Calculated properties

compound  space group  system  theory  remark  result
Al2PSbO8  Cmmm  -  LDA  -  aggregate shear-wave velocity VS 5.470 km/s; Debye temperature from elastic constants 871.9 K
rhombohedral RuGe  R-3m  -  WC  -  DOS within ~0.2 eV of EF 1.252 states/eV per atom; mean carrier speed at the Fermi energy 2.793 10⁵ m/s
cubic GaAuZr  F-43m  +0.75% [001] uniaxial strain  r2SCAN+rVV10  -  strain-induced change in total energy 0.357 meV atom⁻¹; uniaxial stress (+ tensile, − compressive) 0.766 GPa
GaBNAs  P-6m2  -1% biaxial strain in the (0001) plane  r2SCAN+D3(BJ)  -  theoretical lowest direct bandgap 0.481 eV
monoclinic Nb2MoTaTi2C6  C2  -1.5% equibiaxial strain in (001)  r2SCAN  -  maximum first-shell bond length around titanium 2.196 angstrom; out-of-plane strain ε⊥ for the (001) orientation 0.937 %
trigonal Si3Ge2Sn  P3m1  -1.6% [0001] uniaxial strain  PET-OMat-S (machine-learned potential)  -  strain-induced change in total energy 2.539 meV atom⁻¹; uniaxial stress (+ tensile, − compressive) -2.092 GPa
HfTiZrPd  P4mm  -  AM05+SOC  -  DOS within ~0.2 eV of EF 0.948 states/eV per atom; mean carrier speed at the Fermi energy 2.922 10⁵ m/s
CdSc3N  Pm-3m  -  MACE-MPA-0 (machine-learned potential)  without LO-TO splitting  highest optical phonon frequency at Γ 367 cm^-1
orthorhombic BiTlO4  Cmmm  -  r2SCAN  doubtful: a reported test of magnetic order or of stability may not show what is said of it  theoretical Eg 0.00 eV
monoclinic RhNb  P2/m  at 9 gigapascals  HSE06  -  DOS within ~0.2 eV of EF 0.765 states/eV per atom
LaRhP  I41md  -  MN12-L  -  DOS within ~0.2 eV of EF 0.505 states/eV per atom
monoclinic Nb2Sr2O7  C2/m  -  r2SCAN  -  direction-averaged hole mass mh (harmonic mean) 1.988 m₀